Formula & Case & Theory & Shortest nonbonded distance from adsorbate F to surface F [Å] & Largest change in F-F bond length on adsorption [Å] \\
\hline
F$_{2}$ on α-cristobalite SiO$_{2}$ (101) with 4.9 F per square nanometre & 0.61 intact molecules per nm² & r2SCAN+rVV10 & 2.60 & 0.003 \\